Simulation summary

Crystal; Space group; Case; Method; Result
Hg3Zn2Te5; C2; -; HISS; calculated band gap 1.03 eV
Pb2K2O3; I2_13; -; optPBE-vdW; "calculated widest gap near the Fermi level 1.734 eV; calculated gap between filled and empty levels 1.734 eV"
IrZrP; Pnma; phosphorus-site boron, substitution level 1/8; r2SCAN meta-GGA; substitution energy 1.32 eV
Al2Ga3InN6; C222; neutral indium-on-gallium antisite (site 2 of 2), 24-atom simulation cell; GW (G0W0 from HSE06); "calculated widest gap near the Fermi level 3.342 eV; calculated gap between filled and empty levels 3.342 eV"